HSE06 run on In10Sn4Bi (space group I4/m), neutral Bi self-interstitial (Bi_i), 30-atom simulation cell finished: density of electronic states g(E) within roughly 0.4 eV on either side of the Fermi level = 0.426 states/eV per atom
r2SCAN+rVV10 run on Zr5Pb3As (space group P6_3/mcm), neutral Pb vacancy defect (VPb), 36-atom simulation cell finished: density of electronic states g(E) within roughly 0.4 eV on either side of the Fermi level = 0.592 states/eV per atom